First-principles data

MnMo3Ga4 (space group P4/mmm) by PET-OMat-S (machine-learned potential) (remark: not the ground state) → E_f 0.09 eV per atom
MgNbRuAl (space group F-43m) by RPA@r2SCAN (remark: doubtful: it includes the strain energy of another functional's geometry) → E_f -0.34 eV per atom